Simulation summary

V4FeSiC2 (I4/mcm) by GGA-PBE => E_form -0.39 eV per atom